Calculated properties

| Compound | Symmetry | Method | Result |
|---|---|---|---|
| Sc8P3Se4 | C2/m, no. 12 | r²SCAN | wavelength (dip in reflectance) 610 nm; reflectance (dip in reflectance) 26 % |
| TaHTeSe | R3m, no. 160 | r2SCAN+rVV10 shifted to the HSE06 gap | refractive index at 589 nm (across c) 3.92; refractive index at 589 nm (along c) 3.43 |
| Sc4AlGeN2 | P-6m2 | r²SCAN | quadrupole coupling size (Ge) 113 MHz; highest NQR line (Ge) 18.9 MHz; field gradient Vzz (N) 0.34 ×10²¹ V/m²; field gradient's asymmetry (N) 0.00; quadrupole coupling size (N) 0.168 MHz; highest NQR line (N) 0.126 MHz |
| SrCa3Ir | C2/m | r²SCAN | interband ε2 (0.5 eV) 41; interband ε2 (0.75 eV) 42; interband ε2 (1 eV) 38; interband ε2 (1.25 eV) 21; interband ε2 (1.5 eV) 12; interband ε2 (2 eV) 7.3 |